When LuCu6N8 (Fm-3m) (on the lattice of LuCu6O8) is calculated with HSE06, the magnetic moment is 0.20 Bohr magnetons per atom.